rev-vdW-DF2 predicts that the band of the symmetric C-H stretch of CH2 bonded to C and Si (mixed with the symmetric C-H stretch of CH2 bonded to two C; one mode per cell) at the reacting site after the step O-H* + Si(nPr)Cl3 → O-Si(nPr)Cl2* + HCl on amorphous SiO2 with 4.1 OH per nm² (1.5 nm² cell) (remark: one small patch, and a learned potential made the glass; the product may have lower forms) has a mean length of the bonds involved in the stretch of 1.107 Å.
rev-vdW-DF2 predicts that the band of the antisymmetric Si-Cl stretch of Cl bonded to Si (one mode per cell) at the reacting site after the step SiH2Cl2(g) → SiHCl2* + H* (at two neighbouring top atoms (bare Si and bare Si)) on otherwise H-covered Si(111) (1.2 nm² cell) (remark: the product may have lower forms) has a mean length of the bonds involved in the stretch of 2.072 Å.
r2SCAN+rVV10 gives the band of the O-H stretch of OH bonded to three Al (7 modes per cell) on chlorinated α-Al2O3(0001), with 5.1 terminal Cl and 5.1 bridging OH per nm² (cell covering 1.4 square nanometres) a mean length of the bonds involved in the stretch of 0.975 Å and a k_∥ (Cartesian, interatomic, along the bond) of 43.8 eV/Å².
rev-vdW-DF2 gives the band of the Ge-O stretch of OH bonded to Ge (2 modes per cell) at the reacting site before the step O-H* + Hf(NMe2)4 → O-Hf(NMe2)3* + HNMe2 on Ge(100)-2×1 saturated with one OH and one H per dimer (OH groups aligned on one side of the row) (cell covering 1.3 square nanometres) a mean length of the bonds involved in the stretch of 1.823 Å.
PBEsol gives the band of the O-H stretch of hydrogen-bonded OH bonded to two Hf (the lower in wavenumber of 2 such; one mode per cell) at the reacting site after the step O-H* + HfI4 → O-HfI3* + HI on hydroxylated m-HfO2(-111) surface (OH coverage: 2.3 nm⁻² terminal, 2.3 nm⁻² bridging) (cell covering 1.3 square nanometres) (remark: the product may have lower forms) a mean length of the bonds involved in the stretch of 1.040 Å.
rev-vdW-DF2 gives the band of the O-C stretch of CH3 bonded to O (one mode per cell) at the reacting site after the step N-H* + Hf(MeCp)2Me(OMe) → N-Hf(MeCp)2(OMe)* + CH4 on NH2/NH-terminated β-Si3N4(0001) (6.0 NH2 nm⁻², 6.0 NH nm⁻²) (cell covering 1.5 square nanometres) (remark: the product may have lower forms) a mean length of the bonds involved in the stretch of 1.404 Å.
r2SCAN+rVV10 predicts that the band of the free O-H stretch of hydrogen-bonded OH2 bonded to Zr (3 modes per cell) on hydroxylated monoclinic ZrO2(-111), with 2.3 terminal OH, 2.3 bridging OH and 2.3 H2O per nm² (1.3 nm² cell) has a mean length of the bonds involved in the stretch of 0.968 Å and a k_∥ (Cartesian, interatomic, along the bond) of 46.8 eV/Å².
PBEsol predicts that the band of the O-H stretch of OH bonded to three Zn (6 modes per cell) on hydroxylated wurtzite ZnO(0001), with 5.6 bridging OH per nm² (1.1 nm² cell) (remark: the slab has an unscreened polarization field) has a mean length of the bonds involved in the stretch of 0.972 Å.